Calculated properties

Compound & Space group & System & Functional & Remark & Result \\
\hline
the reaction cyclo[CH(SiI2)CHCHCHCH]* → cyclo[CH(SiI)CHCHCHCH]* + I* on Si-terminated TaSi2(10-12) & - & - & harmonic transition-state theory on rev-vdW-DF2 & this method missed its lab check on barriers; the surface itself rearranges & log10(k_f/s⁻¹) at 200 °C 10.2; log10(k_f/s⁻¹) at 300 °C 10.6; log10(k_f/s⁻¹) at 400 °C 10.9; log10(k_rev/s⁻¹) at 300 °C, per site at unit coverages 6.8 \\
hydroxylated monoclinic HfO2(001), with 7.6 bridging OH per nm² & - & band of the rock of CH3 bonded to Si (mixed with the antisymmetric Si-C stretch of CH3 bonded to Si; the 3rd highest in wavenumber of 3 such; 2 modes per cell) at the reacting site after the step O-H* + SiMe3(NMe2) → O-SiMe3* + HNMe2, 1.1 nm² cell & rev-vdW-DF2 & such values missed their lab check in r2SCAN+rVV10; the product may have lower forms & intensity-weighted band centre (harmonic) 661 cm⁻¹ \\
low-density a-InGaZnO4 (ρ = 5.24 g/cm³) & - & Zn atom (bonded to 4 O; 3.65 Å from the defect) at an O vacancy holding two H (charge 0; as two H on metals; the missing O was bonded to 2 Ga and 1 Zn; nearest metals Zn at 1.7 Å, Ga at 2.0 Å, Ga at 2.7 Å, Zn at 2.8 Å and Zn at 3.5 Å) & r2SCAN meta-GGA & such values missed their lab check; a learned potential made the glass; includes a lasting rearrangement of the glass & zinc-67 quadrupolar coupling C_Q 34.6 MHz; electric field gradient asymmetry parameter 0.13 \\
Ti-site co-substituted α-PbO2-type TiO2 (1 Be + 1 W, 8-f.u. cell) & - & most favorable arrangement found, P1 symmetry, no external stress & r²SCAN+rVV10 & not checked against measurements; the α-PbO2-type cell is partly reconstructed; the α-PbO2-type cell's phonons weren't tested & shortest cell length 4.525 Å; second-largest lattice parameter 4.882 Å; longest lattice parameter 5.546 Å; cell volume per formula unit 30.63 Å³; largest atomic shift from an ideal position 1.30 Å \\
Mo & No. 229 & free-standing 1.78 nm thick (110) film, 8 monolayers, 300 K, transport along [001] & r2SCAN meta-GGA & not checked against measurements & ballistic Landauer conductance per width 30.9 G₀/nm; area-normalized ballistic conductance 1.34 ×10¹⁵ S/m²; ballistic conductance per unit area normalised by its bulk value 1.09; CRTA conductivity divided by the bulk value at identical τ 0.941 \\
an isolated pair of neutral F and Zr atoms & - & lowest electronic state found, classical scattering by the repulsive part of the potential, F striking Zr at rest, by laboratory energy & scalar-relativistic r²SCAN & not checked against measurements & nuclear stopping cross section at 121 eV 93.1 eV Å²; nuclear stopping cross section at 362 eV 172 eV Å²; nuclear stopping cross section at 1208 eV 290 eV Å²; nuclear stopping cross section at 3625 eV 392 eV Å² \\
step from cyclo[CCH(O)CH2CH2CCHCHCH]* and O* (initial state) to cyclo[C(O)CCHCHCHCCH2CH2]* and OH* (final state) on the Rh(211) facet & - & - & harmonic transition-state theory on rev-vdW-DF2 & this method missed its lab check on barriers & log10 k_fwd (s⁻¹ per site, unit coverages) at 200 °C 1.6; log10 k_fwd (s⁻¹ per site, unit coverages) at 300 °C 3.6; log10 k_fwd (s⁻¹ per site, unit coverages) at 400 °C 5.0; log10(k_rev/s⁻¹) at 300 °C, per site at unit coverages -0.4 \\
gaseous dicobalt hexacarbonyl tert-butylacetylene (CCTBA) & - & C atom (bonded to 4 C), gas phase, single molecule & HSE06 ΔSCF on r²SCAN+rVV10 geometries & - & C 1s BE (vs. E_vac, one-point calibration to experiment) 291.17 eV; C 1s core-level shift with respect to C bound to 4 H atoms in gaseous CH4 0.33 eV \\